Calculations on the fragmentation of Ru(0001)-bound SiHOC(CF3)(CHC(CF3)(O)) into SiH and hexafluoroacetylacetonate (hfac) adsorbates (hfac: hexafluoroacetylacetonate) with rev-vdW-DF2 (remark: this method missed its lab check) yield an activation barrier from the adsorbed reactant of 0.32 eV.

With r2SCAN+rVV10//rev-vdW-DF2, we obtain for MoO(CH2CHCH2)(ads) → MoO(ads) + CH2CHCH2(ads) on Mo(321) (remark: the same calculation in rev-vdW-DF2 missed its lab check) an activation barrier from the adsorbed reactant of 0.52 eV.